rhombohedral aluminum antimonide (Al14Sb17) (R3m) by r²SCAN+rVV10 → enthalpy of formation -0.18 eV/atom
orthorhombic lanthanum silver aluminum sulfide (LaAg2AlS4) (I222) by r²SCAN+rVV10 → shear modulus 20 GPa, Young modulus 55 GPa
tetragonal gadolinium ruthenium silicide (GdRu2Si2) (I4/mmm) by r2SCAN → enthalpy of formation -0.94 eV/atom
monoclinic BiAlAsO6B (P2_1) by r2SCAN → volume 14.2 Å³/atom
tetragonal indium gallium aluminum arsenide (In3Ga4Al5As12) (I-4) by a fit to the RPA's screening (on r²SCAN's bands) → reciprocal screening length 1.17 Å⁻¹
trigonal rubidium magnesium molybdenum oxide (Rb2Mg7Mo12O32) (P-3m1) by r2SCAN → volume 12.1 Å³/atom
As2Te (P-3m1) by r²SCAN+rVV10 → surface energy of the most stable facet and termination 0.19 J/m², electron work function for the energetically most favorable surface orientation and termination 4.27 eV
Zn2PtO4 (Cm) by r2SCAN → density ρ 8.28 g/cm³, energy above the convex hull of competing phases 13 meV atom⁻¹, cohesive energy 4.07 eV/atom
2H-tungsten sulfoselenide by optB86b-vdW → interlayer slip barrier per unit area 2.92 meV/Å^2, interlayer sliding barrier (at the harder gap if there are two) 2.92 meV/Å^2
AcSnGe (Cmmm), (010) surface by r2SCAN → surface energy per unit area 0.67 J/m²
rhombohedral copper niobium oxide (CuNbO3) (R3c), (02-21) surface plane by r2SCAN → surface energy per unit area 0.81 J/m²
tetragonal GaIn2LiSb2Te2 (001) surface (P-4m2) by r²SCAN+rVV10 → surface energy per unit area 0.39 J/m²